Computed values

r²SCAN run on amorphous InGaZnO4 of low density (5.24 g/cm³), 12 O atoms (those within 4 Å of the defect) at an O vacancy holding one H (charge -1; as H on metal; the missing O was bonded to 1 In, 1 Ga and 1 Zn; nearest metals Ga at 1.8 Å, Zn at 2.1 Å, In at 2.3 Å, Zn at 2.9 Å and Zn at 3.2 Å) (remark: not checked against measurements; a learned potential made the glass; it may ionize in a larger cell; metals trap two of the electrons, and in HSE06 such forms are almost never as stable as charge +1; without the cell's charged background, about 0.2 eV higher per unit of positive charge) finished: initial-state ⟨EB(defect) − EB(no defect)⟩ for the O 1s level of the same atoms = 0.02 eV